Simulation summary

cubic Zr4BN3 (#221)
functional: AM05
calculated electronic band gap: 0.00 eV

NbW4 (I4/m)
functional: WC
calculated electronic band gap: 0.00 eV